Al₂O₃ (#167), corundum-type, isotropic in-plane tensile strain in (0001), zero stress normal to the plane by DFT-r2SCAN => true stress averaged over the two in-plane directions at ε_biax = 12% 48.2 GPa, true stress averaged over the two in-plane directions at ε_biax = 14% 52.1 GPa
InP (#216), isotropic in-plane tensile strain, (100) orientation, out-of-plane lattice spacing optimized by DFT-r2SCAN => true stress averaged over the two in-plane directions at ε_biax = 0.8% 0.73 GPa, true stress averaged over the two in-plane directions at ε_biax = 2% 1.75 GPa, true stress averaged over the two in-plane directions at ε_biax = 4% 3.28 GPa, true stress averaged over the two in-plane directions at ε_biax = 6% 4.64 GPa, true stress averaged over the two in-plane directions at ε_biax = 8% 5.83 GPa, true stress averaged over the two in-plane directions at ε_biax = 10% 6.88 GPa